BeO [No. 186], temperature: 300, grain: 20 by r2SCAN meta-GGA → maximum directional lattice thermal conductivity at 300 K from the Boltzmann transport equation with r2SCAN 340.43 W/m-K, r2SCAN-BTE orientationally averaged lattice thermal conductivity at 300 K in the isotopically pure limit 318.98 W/m-K, four-phonon scattering fraction for heat-carrying modes at 300 K from the Boltzmann transport equation with r2SCAN 4.6 %, Λ50 at 300 K (phonon BTE, r2SCAN) 95.4 nm, BTE-calculated LTC along the a axis at 300 K using r2SCAN 340.43 W/m-K, phonon thermal conductivity along b at 300 K from r²SCAN Boltzmann transport calculations 340.43 W/m-K; vs experimental value: BeO (bromellite, P63mc): thermal conductivity = 370 W/(m K) (in the basal plane)